| compound | symmetry | case | functional | remark | surface energy σ [J/m²] |
|---|---|---|---|---|---|
| Zr2CeN4 (130) surface | #63 | - | DFT (r2SCAN) | - | 1.31 |
| CdPbTeO6 (0001) surface | #163 | another cut | r2SCAN+rVV10 | may be polar | 1.41 |
| SrLaMgTaO6 | P21 | (111) surface | DFT (r2SCAN) | - | 1.38 |
| MnZn8Hg7Se8S8 (0001) surface | #160 | - | r2SCAN+rVV10 | may be polar | 0.77 |
| Al16Zn8Li16Se39 (011) surface | #1 | - | r2SCAN+rVV10 | may be polar | 0.72 |
| gamma′-AlCu3 (100) surface | - | - | r2SCAN+rVV10 | - | 1.77 |
| PtMgLu2O6 (11-2) surface | #14 | - | DFT (r2SCAN) | - | 1.74 |
| TaW3B4 | Imm2 | (110) surface | DFT (r2SCAN) | - | 2.72 |
| HgMgAgTlS4 (101) surface | #82 | - | DFT (r2SCAN) | - | 0.44 |
| Ni2Pd3 | C2/c | (110) surface | DFT (r2SCAN) | - | 1.77 |
| Pt6Co2B (331) surface | #225 | - | DFT (r2SCAN) | - | 1.82 |
| Co2MnNb (001) surface | #44 | - | DFT (r2SCAN) | - | 2.25 |
| TiTaMo | Cm | (001) surface | DFT (r2SCAN) | - | 2.00 |
| ZnCoFe10 (001) surface | #123 | - | DFT (r2SCAN) | - | 1.72 |
| Zr16Si4C5N15 | P3m1 | (01-11) surface | DFT (r2SCAN) | perhaps lowered by a distortion | 2.32 |
| Al3FeZrSc (10-11) surface | #160 | - | DFT (r2SCAN) | - | 1.60 |
| AuCs2 (01-12) surface | #164 | - | r2SCAN+rVV10 | - | 0.14 |
| AlGaTeO6 (100) surface | #102 | - | DFT (r2SCAN) | - | 1.54 |
| Ca2CsCl5 (001) surface | #65 | - | r2SCAN+rVV10 | - | 0.36 |
| Ta3C2 | P63mc | (0001) surface | DFT (r2SCAN) | - | 2.72 |
| CuSO4 (110) surface | #62 | - | r2SCAN+U+rVV10 | - | 0.66 |
| RhMnGe (231) surface | #46 | - | DFT (r2SCAN) | - | 1.45 |
| Mo3ZrO8 (01-11) surface | #156 | - | DFT (r2SCAN) | perhaps lowered by a distortion | 1.73 |
| NiCrB3 (010) surface | #63 | - | DFT (r2SCAN) | - | 1.97 |